We ran r2SCAN on a substitutional Co impurity at the Ni site (Co_{Ni}) (8-fold site) in Hf₂IrNi₃Si₄ (hafnium iridium nickel silicide) (P-4m2) (1 in 12) and found that its substitution energy is 0.03 eV. We ran PET-OMat-S (machine-learned potential) on a substitutional Zr impurity at the Ti site (Zr_{Ti}) in NiAs-type TiSe (1 in 18) and found that its substitution energy is -0.15 eV. We ran PBEsol on a substitutional S impurity at the N site (S_{N}) in ordered Hf₂In₀.₅Ga₀.₅N (P-6m2) (1 in 8) (remark: doubtful) and found that its substitution energy is 2.09 eV. We ran PBEsol on a substitutional Sb impurity at the P site (Sb_{P}) (next to 1 B) in Al₂BP₂As (P3m1) (1 in 18) and found that its substitution energy is 2.11 eV. We ran HSE06 on a substitutional vanadium impurity at the Si site (site 1 of 2) in B₃Si (Imma) (1 in 8) and found that its substitution energy is 2.04 eV. We ran SevenNet-l3i5 (machine-learned potential) on a substitutional Bi impurity at the Pt site (Bi_{Pt}) (site 3 of 3) in VPt₃Se₅Te₃ (P3m1) (1 in 9) (remark: doubtful: it includes the strain energy of another functional's geometry) and found that its substitution energy is 0.96 eV. When Sb substituting for Co (next to 3 B) in Co23B6 (Fm-3m) (1 in 23) is calculated with PET-OMat-S (machine-learned potential), the substitution energy is 2.41 eV. When a substitutional Bi impurity at the Si site (Bi_{Si}) in zircon (ZrSiO₄) (1 in 8) is calculated with N12, the substitution energy is 9.18 eV. When a substitutional Br impurity at the Cl site (Br_{Cl}) in Hg₃As₂Cl₂ (P-1) (1 in 10) is calculated with HSE06+D3(BJ), the substitution energy is 0.10 eV. We ran r2SCAN on a substitutional Sb impurity at the N site (Sb_{N}) (site 1 of 3) in Ta₂Nb₄CN₅ (P-6m2) (1 in 20) and found that its substitution energy is 9.85 eV. When La substituting for Sr in Sr2TiAlO6 (Fm-3m) (1 in 8) is calculated with r2SCAN, the substitution energy is -3.76 eV. We ran PBEsol on W substituting for Nb in Zr4NbAu3 (P4/mmm) (1 in 4) and found that its substitution energy is 0.04 eV. We ran r2SCAN+SOC on a substitutional P impurity at the N site (P_{N}) in Ti₃Ga₂N (titanium gallium nitride) (P4₁32) (1 in 4) and found that its substitution energy is 1.88 eV. When a substitutional Bi impurity at the Nb site (Bi_{Nb}) (site 5 of 5) in Nb₅CrCN₅ (Pm) (1 in 10) is calculated with MACE-MPA-0 (machine-learned potential) (remark: not the ground state), the substitution energy is 4.90 eV. We ran vdW-DF2 on a substitutional Co impurity at the Pt site (Co_{Pt}) in Ba₆PtAs₂ (barium platinum arsenide) (P-1) (1 in 4) (remark: doubtful: it includes the strain energy of another functional's geometry) and found that its substitution energy is 3.22 eV. When a substitutional Zn impurity at the Ta site (Zn_{Ta}) in wolframite-type GaTaO₄ (1 in 4) is calculated with PBEsol, the substitution energy is 11.04 eV.